{"formula": "Pt2Al3", "case": "(11-20) film, about 8 Å thick, with Ge for the outermost Al", "xc": "GGA-PBEsol", "work function φ [eV]": 4.7}
{"formula": "tetragonal Ti3Ni5", "sg": "P4/mmm", "case": "(110)-oriented surface, slab thickness = 8.7 Å", "xc": "r2SCAN+rVV10", "work function φ [eV]": 4.4}
{"formula": "cubic MgScZrIr", "sg": "F-43m", "case": "(110)-oriented surface, slab thickness = 9.4 Å", "xc": "SCAN+rVV10", "work function φ [eV]": 4.0}
{"formula": "hexagonal Ba4Rh2AuZn", "sg": "P-6m2", "case": "(11-20)-oriented surface, slab thickness = 11.3 Å", "xc": "GGA-PBEsol", "work function φ [eV]": 2.7}